Formula	System	Theory	Remark	Upward displacement of the Si atom at 46.57 fs [angstrom]	Upward displacement of the Si atom at 58.57 fs [angstrom]	Upward displacement of the Si atom at 73.53 fs [angstrom]	Upward displacement of the Si atom at 89.9 fs [angstrom]
rearranged form of amorphous Si3N4 with NH2 and NH	recoil ejection of Si from the surface, kick along the outward normal to the Si atom, which has 4 Si-N bonds to the surface and lies 3.29 Å below the highest atom, 1.16 nm² cell at 0 K, one trajectory after a recoil of 19.35 eV	r2SCAN molecular dynamics	a learned potential made the glass	3.52	4.01	4.52	5.02